{"compound": "rutile SnO2", "space_group": "P42/mnm", "system": "interstitial Fe, charge +2, 4 unpaired electrons, no free-carrier scattering, 1e20 defects/cm³, averaged over directions", "method": "PBEsol (partly with r²SCAN force constants) + T-matrix and Boltzmann transport", "remark": "the same calculation in r2SCAN missed its lab check on dopants that give free carriers; the defect's scattering is probably a little low; leaves out scattering by the defect's spin or reorientation", "κL (300 K, massless defect, IFC perturbation only) [W/(m·K)]": 25.4}